Formula & Symmetry & Case & Functional & Result & expt. \\
\hline
ScYO3 & Cm & - & r2SCAN+D3(BJ) & electron effective mass 2.52 m0 & - \\
HgTe & - & thin (110)-oriented layer, ~14 Å thick, outermost Te replaced by Se & GGA-PBE & E$_{vac}$ − E$_{CBM}$ 5.00 eV & - \\
zinc-blende AlAs & F-43m & (110) surface, 22.3 Å film & GGA-PBE & calculated E$_{gap}$ 0.99 eV & bulk AlAs (F-43m): band gap = 2.17 eV (298 K) \\
BiI$_{2}$SbSe$_{2}$ & Pmc2$_{1}$, #26 & - & PBE+D3(BJ) & a 4.158 Å; lattice parameter b 10.46 Å; c-axis length 8.644 Å; ρ 6.559 g/cm^3; mean distance to the closest neighbouring atom 2.869 Å; mean interlayer d-spacing 10.46 Å & - \\
MoN$_{2}$Zr & P3m1, #156 & titanium at the zirconium position (Ti$_{\mathrm{Zr}}$), 1/9 substitution & GGA-PBEsol & density of states N(E) averaged over approximately E$_{F}$ ± 0.4 eV 0.523 states/eV per atom & - \\
hexagonal La$_{2}$O$_{3}$(001) surface & P$\bar{3}$m1, #164 & film thickness 12.1 Å & GGA-PBEsol & calculated E$_{gap}$ 4.02 eV & bulk La2O3 (P-3m1): band gap = 6.0 eV (indirect, approximate) \\
Bi$_{2}$MgNi$_{2}$Ti(11$\bar{2}$0) surface & R3m, #160 & film thickness 4.3 Å & GGA-PBE & VBM depth below vacuum 3.88 eV & - \\
Ca$_{3}$NbO$_{4}$ & Pm$\bar{3}$m, #221 & magnesium at the calcium position (Mg$_{\mathrm{Ca}}$), 1/12 substitution & GGA-PBEsol & a 4.598 Å; mean dopant-site bond length (CN = 6) 2.182 Å; volume change per atom -1.779 % & - \\